ZnAlON (Pmc2_1, No. 26); DFT (r2SCAN); B_0 172 GPa